r²SCAN-D4//ωB97X-D3(BJ) gives the gas-phase dissociation SnMe(SiH3) → SnMe + SiH3 (remark: not checked against measurements) a bond dissociation energy at 0 K of 2.05 eV. ωB97M-V//ωB97X-D3(BJ) gives the gas-phase dissociation InEtCl → InCl + C2H5 (remark: not checked against measurements) a bond dissociation energy at 0 K of 0.45 eV. ωB97M-V//ωB97X-D3(BJ) predicts that the gas-phase dissociation GeH3(OiPr) → GeH3 + OiPr (remark: not checked against measurements) has a bond dissociation energy at 0 K of 3.70 eV. PBE0-D3(BJ)//ωB97X-D3(BJ) gives the dissociation of IrClBr into IrBr and Cl in the gas phase (remark: not checked against measurements) a bond dissociation energy at 0 K of 3.98 eV.